Simulation summary

r2SCAN gives URuSi [No. 62] a g(E_F) of 0.78 per eV per atom.

r2SCAN predicts that SrCa4Zn [No. 123] has a g(E_F) of 0.64 per eV per atom.

r2SCAN predicts that Zr4CS [No. 12] has a g(E_F) of 0.41 per eV per atom.

r2SCAN predicts that U2Cu4As5 [No. 139] has a g(E_F) of 0.48 per eV per atom.

r2SCAN gives Ba3SrMg2 [No. 123] a g(E_F) of 0.85 per eV per atom.

r2SCAN+U+rVV10 predicts that Cu2AuF8 [P-1] has a g(E_F) of 0.65 per eV per atom.

r2SCAN gives Y8C5 [No. 12] a g(E_F) of 0.13 per eV per atom.

r2SCAN predicts that RbCoUS3 [No. 63] has a g(E_F) of 0.26 per eV per atom.

r2SCAN+rVV10 predicts that Sr2RhN [No. 123] has a g(E_F) of 0.46 per eV per atom.

r2SCAN+rVV10 predicts that Ba3Cu [No. 63] has a g(E_F) of 0.57 per eV per atom.

r2SCAN predicts that BaScPd [No. 129] has a g(E_F) of 0.68 per eV per atom.

r2SCAN gives Ti4VZn5 [Pmmm] a g(E_F) of 0.50 per eV per atom.

r2SCAN predicts that Dy3Co11B4 [No. 191] has a g(E_F) of 0.47 per eV per atom.

r2SCAN gives Nb2Mn3Ru [No. 5] a g(E_F) of 1.04 per eV per atom.

r2SCAN+rVV10 predicts that Ba3Pd [No. 44] has a g(E_F) of 0.57 per eV per atom.

r2SCAN predicts that VCrFeGa [F-43m] has a g(E_F) of 0.67 per eV per atom.